Computed values

According to PBEsol, MgGeP₂O₈ (C2/m) (remark: without LO-TO splitting) has a highest Γ-point phonon frequency of 1221 cm^-1.
At the r²SCAN level, Zn₃MgGe₂O₈ (R3̄m) shows an effective mass of electrons of 0.28 mₑ.